Calculated properties

Calculations on praseodymium at the cadmium position in stannite-type CdCu2GeTe4 with hybrid DFT (HSE06) (remark: 4f levels left out) yield a transition level above valence band (+1/0) of 0.67 eV and a transition level below conduction band (+1/0) of 0.02 eV. With DFT (r2SCAN), we obtain for the (100) face of Al2Fe2IrRhTi2 (P-4m2, #115) (TiFeIrAl-terminated, with TiFeRhAl beneath and, on the other side, TiFeRhAl-terminated, with TiFeIrAl beneath) a mean surface energy of 2.83 J/m² and a mean tensile surface stress averaged over directions of 2.8 N/m. With DFT (r2SCAN), we obtain for a randomly mixed alloy of Lu0.5Gd0.5TaO4 (P2/c, #13) a mean sizes of spin moments in atomic spheres (Gd) of 6.86 μB. Calculations on intermetallic Zr2Ti (P-62m, #189) with DFT (r2SCAN) yield a volume of 21.6 Å³/atom. Calculations on the (210) surface of Pb3SnTe4 (Pm-3m) (ending in PbSnTe2 over Pb2Te2, from the bulk band edges) with hybrid DFT (HSE06) yield an electron affinity of 3.73 eV. Calculations on the (001) face of intermetallic Fe2AuAl3 (P4/mmm, #123) (terminated by a half-occupied layer of Au, with Al beneath) with DFT (r2SCAN) yield a tensile surface stress averaged over directions of 2.1 N/m. With hybrid DFT (HSE06), we obtain for nitrogen at the sulfur position in sodium magnesium sulfide Na6MgS4 (P63mc, #186) (Wyck. 2b, frac. coords. 1/3 2/3 0.06) a transition level above valence band (+2/0) of 1.29 eV, a transition level below conduction band (+2/0) of 2.27 eV, a transition level above valence band (0/-1) of 2.33 eV and a transition level below conduction band (0/-1) of 1.23 eV. Calculations on S on O's site next to interstitial Li in β-Ga2O3 (C2/m) with hybrid DFT (HSE06) yield a transition level above valence band (+3/+1) of 1.31 eV and a transition level below conduction band (+3/+1) of 2.88 eV.